We ran DD-PBE0 on HSE06 geometries on the calcium–zirconium complex (Ca_Al–Zr_Al) in AlN (charge -1, spin 1/2, about Cs symmetry, nucleus: N with 4 Al at 1.92 to 1.95 Å and 1 Zr at 2.73 Å, 2.73 Å from the atom with the most spin) and found that its ¹⁴N quadrupole coupling constant e²qQ/h is 0.59 MHz and its N↑ − N↓ in the atom's Voronoi cell is 0.028 electrons.